Simulation summary

| Compound | Space group | Method | Remark | E_f [eV/atom] | measured |
|---|---|---|---|---|---|
| CdIn2Te2Se2 | C2 | PBEsol | - | -0.42 | - |
| ordered Ge0.5Si0.5O2 | P21/c | r²SCAN | - | -2.33 | - |
| CuInBi | P63mc | PBEsol | - | 0.11 | - |
| TiV5Sb2 | P-4m2 | SG4 | - | -0.32 | - |
| NaMgTeI | P3m1 | LDA | - | -1.14 | - |
| AgK2Rb2F5 | C2/m | r2SCAN+SOC | - | -2.52 | - |
| CoSnSi | P21/m | r²SCAN | - | -0.05 | - |
| Li2AuInCl6 | R3 | LDA | doubtful: it includes the strain energy of another functional's geometry | -1.32 | - |
| AlAs | P42/mnm | r²SCAN | - | -0.56 | AlAs (F-43m): formation enthalpy -116.3 kJ/mol (298.15 K) |
| Pb2InO3F | P4/nmm | HSE06 | - | -1.40 | - |
| IrRh5Si4 | C2/m | PBEsol | - | -0.82 | - |
| HfZrMoRh | P4mm | SCAN | doubtful: it includes the strain energy of another functional's geometry | -0.56 | - |
| Tl2In3P3S3 | Pm | PET-OMAD-S+D3(BJ) (machine-learned potential) | - | -0.16 | - |
| W2RuCu | Cmmm | rSCAN | - | 0.22 | - |
| MgScCuSn | F-43m | r²SCAN | - | -0.28 | - |
| HfZrPt2Se4Te4 | C2/m | optB88-vdW | doubtful: it includes the strain energy of another functional's geometry | -0.61 | - |
| WMo3Se4Te4 | P3m1 | SCAN+rVV10 | - | -0.41 | - |
| ordered GaAs0.625Sb0.375 | R3m | PET-OMAD-S (machine-learned potential) | - | -0.21 | - |
| LaScMo10 | I4/mmm | PBEsol | - | 0.16 | - |
| ScRuGe | P-62m | r2SCAN+rVV10 | - | -0.86 | - |
| half-Heusler ZrRhBi | - | PET-OMat-S+D3(BJ) (machine-learned potential) | - | -0.70 | - |
| C2HgN2S2 | P21/c | HSE06+D3(BJ) | - | 0.28 | C2HgN2S2 (C2/m): formation enthalpy 200.8 kJ/mol (298.15 K) |
| lutetium tantalate | Cmcm | PBEsol | - | -3.10 | - |
| Zr2TiSnS6Se2 | Cm | LDA | doubtful: it includes the strain energy of another functional's geometry | -1.22 | - |
| VCo3S4 | P-43m | HSE06 | - | -0.30 | - |
| Au4AgSn3 | Pmm2 | PET-MAD-S 1.6 (machine-learned potential) | - | -0.06 | - |
| W3Mo6Mn2Cr | Imm2 | MACE-MPA-0 (machine-learned potential) | - | 0.07 | - |
| Ti3GaC | Pm-3m | PET-OMat-S (machine-learned potential) | - | -0.65 | - |
| MoAl2 | Cmmm | SevenNet-l3i5 (machine-learned potential) | - | -0.22 | - |
| AgAu5S2F4 | C2/m | r²SCAN | - | -0.50 | - |
| BaInGa3 | I-4m2 | PBEsol | - | -0.45 | - |
| Ta2W3Mo4 | P-3m1 | LAK | doubtful: it includes the strain energy of another functional's geometry | -0.11 | - |